First-principles data

When a hafnium vacancy in m-hafnium(IV) oxide (charge -3, spin 1/2, about C1 symmetry, nucleus: Hf with 7 O at 1.95 to 2.28 Å, 4.65 Å from the atom with the most spin) is calculated with r2SCAN on HSE06 geometries (remark: this charge is never the stable one; the isotropic part lacks core polarization), the isotropic ¹⁷⁷Hf hyperfine coupling a is 1.92 MHz and the axial ¹⁷⁷Hf hyperfine coupling b (A∥ = a + 2b) is 0.33 MHz.